| Crystal | Case | Theory | Remark | Result |
|---|---|---|---|---|
| a-GaZnO (Ga:Zn = 2:1) | O atom (neighbours Ga at 1.83 Å (which has 4 O), Ga at 1.86 Å (4 O), Zn at 1.89 Å (4 O)), quenched, defect-free, sample ID 5, 1 eV broadening applied, energy calibrant: measured ZnO peak | LAK with a full core hole on r²SCAN geometries | such values missed their lab check; a learned potential made the glass | oxygen K-edge photoabsorption onset (defined by σ reaching 0.25 Mb) 533.02 eV; O K-edge XAS centroid (528–548 eV) 538.66 eV; O K-edge XAS peak position (1st of 3 peaks) 534.9 eV; energy position of oxygen K-edge XANES peak 2 of 3 537.1 eV; hν at O K-edge XAS peak 3 of 3 543.7 eV |
| a-InGaO (In:Ga = 1:5) | O atom (neighbours Ga at 1.83 Å (which has 4 O), Ga at 1.89 Å (5 O), In at 2.14 Å (5 O)), quenched, defect-free, sample ID 4, 1 eV broadening applied, energy calibrant: measured ZnO peak | r²SCAN with a full core hole | such values missed their lab check; a learned potential made the glass | oxygen K-edge photoabsorption onset (defined by σ reaching 0.25 Mb) 532.31 eV; O K-edge XAS centroid (528–548 eV) 538.95 eV; O K-edge XAS peak position (1st of 4 peaks) 534.0 eV; energy position of oxygen K-edge XANES peak 2 of 4 536.1 eV; hν at O K-edge XAS peak 3 of 4 540.3 eV; E_peak (O K-edge XAS, peak 4 of 4) 542.8 eV |
| amorphous In-Ga-Zn oxide (In:Ga:Zn = 1:2:1) | O atom (neighbours Ga at 1.93 Å (which has 5 O), Ga at 1.95 Å (4 O), Zn at 1.98 Å (4 O), Zn at 2.16 Å (5 O)), defect-free, quenched sample 5, 1 eV broadening, energy scale calibrated to ZnO's measured peak | LAK with a full core hole on r²SCAN geometries | such values missed their lab check; a learned potential made the glass | oxygen K-edge photoabsorption onset (defined by σ reaching 0.25 Mb) 532.53 eV; O K-edge XAS centroid (528–548 eV) 538.75 eV; O K-edge absorption peak energy (single peak) 535.3 eV |
| amorphous In-Ga-Zn oxide (In:Ga:Zn = 1:1:2) | O atom (neighbours Ga at 1.81 Å (which has 4 O), Zn at 1.96 Å (4 O), In at 2.02 Å (5 O)), defect-free, quenched sample 8, 1 eV broadening, energy scale calibrated to ZnO's measured peak | r²SCAN with half a core hole | such values missed their lab check; a learned potential made the glass | oxygen K-edge photoabsorption onset (defined by σ reaching 0.25 Mb) 531.92 eV; O K-edge XAS centroid (528–548 eV) 538.91 eV; O K-edge XAS peak position (1st of 2 peaks) 533.1 eV; energy position of oxygen K-edge XANES peak 2 of 2 537.7 eV |